r2SCAN on HSE06 geometries run on ordered Hf0.5Zr0.5O2 [Pc], La–Ta defect pair (La_{Hf}–Ta_{Hf}), polar orthorhombic phase, Hf and Zr in alternate (001) planes, charge +1, spin 1/2, about C1 symmetry, nucleus: O with 1 O at 2.08 Å, 1 Hf at 2.10 Å, 1 Zr at 2.10 Å and 1 La at 2.32 Å, with the most spin (remark: a lower, rearranged state exists) finished: quadrupole coupling eQVzz/h of ¹⁷O = -7.97 MHz, net spin on the atom (in its Voronoi cell) = 0.486 electrons
rev-vdW-DF2//r2SCAN+rVV10 run on H-Ge(110) surface with each top Ge atom singly terminated, etch step (*Ge)(*GeH)2GeF + HF(g) → (*GeH)2GeF2 + *GeH (HF breaking the Ge-Ge back bond), in-plane cell area of 1.36 nm² (remark: not checked against measurements) finished: adsorption energy before reaction (negative if bound) = -0.39 eV, reaction energy (from the separated reactants to the product) = -0.01 eV
DFT (r2SCAN) run on non-crystalline In-Zn oxide of metal composition In:Zn = 1:5, In atom (bonded to 5 O; 3.69 Å from the defect) at an O vacancy holding one H (charge +1; as H on metal; the missing O was bonded to 4 Zn; nearest metals Zn at 1.9 Å, Zn at 2.0 Å, Zn at 2.1 Å, Zn at 2.1 Å and Zn at 3.5 Å) (remark: such values missed their lab check, which had only other elements; a learned potential made the glass) finished: quadrupole coupling C_Q of ¹¹⁵In = 237 MHz, field-gradient asymmetry η = 0.63
HSE06+D3(BJ)//r2SCAN+rVV10 run on Mn2 cluster adsorbed on clean InP(110), minimum-energy configuration found, non-reacted with the surface (remark: the same calculation in r2SCAN+rVV10 missed its lab check; an atom lies within the surface; the intact adatom is only metastable; a much lower form may have been missed; rests on an intact structure that is metastable against reacting with the surface; the heaped form may be barely stable, or a saddle) finished: binding energy per atom against isolated adatoms (positive if bound) = -0.05 eV, energy to detach one atom as an isolated adatom = -0.11 eV